Calculated properties

Task: estimate the LAK on r2SCAN geometries result for Si3Ge (P-4m2) with In on 6.25% of the Ge sites (7.5×10²⁰ cm⁻³) (ordered alloy, periodic array of neutral dopants, at the undoped r2SCAN lattice, no spin-orbit coupling) (remark: the same calculation in HSE06 missed its lab check).
Answer: calculated doping-induced band gap change between the host-like band edges -0.111 eV